Q: What does PBE give for La₂TiGaO₆ (P4/mmm) (at 5 gigapascals) (remark: doubtful)?
A: The near-E_F spin polarization is 61.11 %.

Q: What does r2SCAN give for H₂CoO₂ (P-3m1) (+1.6% equibiaxial strain in (0001))?
A: The near-E_F spin polarization is -100 % and the highest spin magnetic moment among all atomic sites is 2.654 μB.